At the r²SCAN level, the (131) face of Sc$_6$N$_5$ (No. 12) shows a specific surface energy of 1.4 J/m².
According to r²SCAN, the (111) face of Ta$_{11}$Ca$_8$SbO$_{38}$ (No. 3) has a specific surface energy of 1.0 J/m².